Crystal & Method & Remark & Lattice thermal conductivity at 300 K [W/m-K] \\
\hline
amorphous Fe–Co–Nb (53 at.% Fe, 36 at.% Co and 11 at.% Nb) & DFT (r2SCAN) & a learned potential made the glass; some cells are partly ordered; this method failed its lab check & 0.90 \\
amorphous Co–Y–Si–P (62 at.% Co, 8 at.% Y, 6 at.% Si and 24 at.% P) & DFT (r2SCAN) & a learned potential made the glass; this method failed its lab check & 0.69 \\
amorphous Fe65P19B16 & DFT (r2SCAN) & a learned potential made the glass; this method failed its lab check & 0.78 \\
amorphous Fe–Si (55 at.% Fe and 45 at.% Si) & DFT (r2SCAN) & a learned potential made the glass; some cells are partly ordered; this method failed its lab check & 0.88 \\